Calculated properties

## β-Si<sub>3</sub>N<sub>4</sub>(0001) with NH<sub>2</sub> and NH coverages of 6.0 and 6.0 nm⁻², band of the rock of NH2 bonded to Si (4 modes per cell) at the reacting site after the step Mo(CO)6 → Mo(CO)5* + CO, simulation cell of 1.5 nm²
r2SCAN+rVV10 results
remark: such values missed their lab check in r2SCAN+rVV10; the product may have lower forms
harmonic freq. (intensity-weighted avg.): 870 cm-1
harmonic frequency ω of the deuterated analog (D for H): 711 cm-1